## BaZnTe2O7 (space group Ama2)
DFT (r2SCAN) results
net spin moment: 0.00 μ_B/atom

## hafnium oxysulfide (space group P4/nmm)
r2SCAN+rVV10 results
net spin moment: 0.00 μ_B/atom